Computed values

| formula | space group | case | theory | result | expt. |
|---|---|---|---|---|---|
| Hg<sub>11</sub>ZnS<sub>12</sub> | #1 | - | DFT-r2SCAN | average volume per atom 25.1 Å3/atom | - |
| BAsO<sub>3</sub> | #19 | - | G0W0 from r2SCAN (with r2SCAN's spin-orbit coupling added) | calculated minimum direct band gap (G0W0+SOC) 7.89 eV; calculated energy of the minimum direct gap above E<sub>g</sub> in G₀W₀ with SO coupling 0.12 eV | - |
| CdPdO3 | R-3 | - | r2SCAN+rVV10 | average volume per atom 12.1 Å3/atom | - |
| LaCoBN | #129 | spin-orbit: if heavy | DFT-r2SCAN | logarithmic moment ω<sub>log</sub> of the Eliashberg spectral function at the r2SCAN level, after any spin-orbit correction 23.2 meV; λ × mean-squared phonon energy from r2SCAN (SOC correction included, if any) 363 meV² | - |
| B2 TiCo | #221 | non-spin-polarized | DFT-r2SCAN | density ρ 6.90 g/cm³; cohesion energy 4.95 eV atom⁻¹; N(E<sub>F</sub>) 1.413 per eV per atom | - |
| Li<sub>2</sub>Ga<sub>3</sub>AlAs<sub>2</sub>Te<sub>4</sub> | #115 | - | r2SCAN+rVV10 | formation enthalpy -0.63 eV atom⁻¹ | - |
| Ca3YO4 | I4/mmm | (101) surface | DFT-PBEsol | vacuum work function 2.58 eV | - |
| Zn4SbPI2 | I-42m | temperature: 900, bands: hse06, carriers: electrons, doping: 19 | strained cells' stresses (r2SCAN+rVV10) | longitudinal modulus used as AMSET input 72 GPa | - |
| Ga<sub>2</sub>Se<sub>5</sub> | #87 | temperature: 900, bands: hse06, carriers: holes, doping: 19 | strained cells' levels (r2SCAN, without spin-orbit coupling) | DP constant for holes 1.2 eV | - |
| Os3GaAlSi3 (osmium gallium aluminum silicide) | P-1 | - | DFT-r2SCAN | bulk modulus B 220 GPa | - |
| Ga<sub>2</sub>SiO<sub>5</sub> | #2 | temperature: 300 | DFT-r2SCAN | lattice thermal conductivity along the c axis at room temperature (BTE, r2SCAN) 8.54 W/(m K) | - |
| LuCuO2 | Pnma | (101) surface | DFT-r2SCAN | surface energy per unit area 0.99 J m⁻² | - |
| TlPb4LaSe6 | I41/amd | (100) surface | r2SCAN+rVV10 | VBM depth below vacuum 4.33 eV | - |
| LuBi | P-6m2 | temperature: 600, bands: hse06 | Boltzmann transport at a constant relaxation time (r2SCAN's bands fitted to HSE06's, without spin-orbit coupling) | Seebeck coefficient α (no doping, 600 K) 29 uV/K | - |
| In<sub>2</sub>Ga<sub>4</sub>O<sub>9</sub> | #165 | - | an optimally tuned hybrid (PBE-based, with a spin-orbit correction) | calculated lowest direct band gap minus fundamental band gap from the optimally tuned hybrid 0.07 eV | - |
| ErHg | Pm-3m | - | DFT-r2SCAN | line resistivity at 8 nm linewidth and 300 K (square cross-section, r2SCAN) 39.6 μΩ cm | - |
| ThCu<sub>5</sub>Sn | #62 | (110) facet | r2SCAN+rVV10 | surface energy per unit area 1.66 J m⁻² | - |
| 6H-SiC | P63mc | (11-20) surface | DFT-r2SCAN | surface energy per unit area 3.09 J m⁻² | SiC (hexagonal, P63mc): mean surface energy 3 J/m² |
| Cu<sub>3</sub>Nb<sub>2</sub>O<sub>8</sub> | #2 | - | r2SCAN+U | density ρ 5.59 g/cm³; formation energy with respect to competing phases 16 meV atom⁻¹ | - |
| stannite Ag2ZnGeS4 | - | - | DFT-r2SCAN | formation enthalpy -0.46 eV atom⁻¹ | Ag2ZnGeS4 (phase not stated): formation enthalpy -449.2 kJ/mol, or -0.582 eV/atom (298.15 K, from equilibrium with GeS, GeS2 and ZnS, extrapolated from about 500 K, EMF of galvanic cells) |
| Zn<sub>7</sub>Ga<sub>24</sub>O<sub>4</sub>N<sub>26</sub> | #44 | - | DFT-r2SCAN | modulus of elasticity in shear 28 GPa; Young's modulus E 74 GPa | - |
| MgHf<sub>2</sub>N<sub>3</sub> | #164 | - | DFT-r2SCAN | lowest plasma energy ħω_p over all polarisations 2.31 eV; median-to-maximum ratio of the plasma frequencies along the three principal axes 1; planar-surface α<sub>s</sub> 53 %; visible light transmittance of a film 10 nm thick 58 %; negative of the ratio of the real to the imaginary part of the permittivity at 633 nm 0.13; R at 633 nm 43 % | - |
| RhPS | #29 | - | r2SCAN+rVV10 | magnetization M 0.00 Bohr magnetons per atom | - |
| K<sub>3</sub>Ta<sub>3</sub>O<sub>6</sub>(BO<sub>3</sub>)<sub>2</sub> | #189 | (0001) facet | DFT-r2SCAN | surface energy per unit area 1.00 J m⁻² | - |
| Mg<sub>4</sub>Ni<sub>9</sub>Ge<sub>6</sub> | #191 | - | DFT-r2SCAN | formation enthalpy -0.28 eV atom⁻¹ | - |
| ZnAu<sub>2</sub>O<sub>2</sub> | #139 | - | DFT-r2SCAN | magnetization M 0.00 Bohr magnetons per atom | - |
| CdGe<sub>8</sub>Se<sub>2</sub> | #164 | - | r2SCAN+rVV10 | average volume per atom 23.5 Å3/atom | - |
| SnTe<sub>4</sub> | #166 | (01-15) facet | r2SCAN+rVV10 | surface energy per unit area 0.28 J m⁻² | - |
| dicobalt phosphide (Co<sub>2</sub>P) | #225 | - | DFT-PBEsol | density ρ 7.47 g/cm³; formation energy with respect to competing phases -74 meV atom⁻¹; N(E<sub>F</sub>) 0.47 per eV per atom | Co2P (Pnma): density 7.55 g/cm³ (theoretical density) |
| V4CrC4 | I4/m | (001) surface | DFT-r2SCAN | vacuum work function 4.27 eV | - |
| AgMoIO6 | P-421m | - | r2SCAN+rVV10 | density ρ 5.55 g/cm³; cohesion energy 4.18 eV atom⁻¹ | - |
| Te<sub>5</sub>S | #5 | - | r2SCAN+rVV10 | formation enthalpy 0.03 eV atom⁻¹ | - |